LiNbO3-type magnesium titanate was studied in DFT-r2SCAN (remark: doubtful), where its effective mass of electrons equals 1.92 m_0.
K2SCl4IBr (I4) was studied in DFT-r2SCAN, where its effective mass of electrons equals 0.59 m_0.
Within DFT-r2SCAN, Ta8Pd (I4/mmm) (at 3 gigapascals) is found to have a lowest optical-branch frequency at the BZ center (negative for an imaginary mode) of 92.31 1/cm.
Sr2SCl2 (R-3m) was studied in r2SCAN+D3(BJ), where its V/N equals 29.7 A^3/atom.
Within DFT-r2SCAN, Nb3CuAu2Zn6 (Cmmm) is found to have a lowest optical-branch frequency at the BZ center (negative for an imaginary mode) of 50.65 1/cm.
Cd4BeTe5 (R3m) was studied in DFT-HSE06, where its mass per unit volume equals 5.569 g cm⁻³, its avg. NN distance r_NN equals 2.718 Å, its cell length a equals 4.506 Å, its length of lattice vector c equals 55.80 Å and its average of the 4 shortest interatomic distances from the Be site equals 2.619 Å.
Within HSE06+D3(BJ), La3N2 (R-3m) is found to have a density of states within about 0.2 eV of the Fermi energy of 0.481 states/eV per atom, a Hill-averaged shear modulus G_H of 15.58 GPa, an E_Hill of 43.28 GPa, a C11 of 127.7 GPa, a C12 of 54.46 GPa and a C13 of 25.06 GPa.
Within DFT-PBEsol, ordered Mg0.4Cd0.4Zn0.2S (Cm) is found to have a V/N of 22.6 A^3/atom.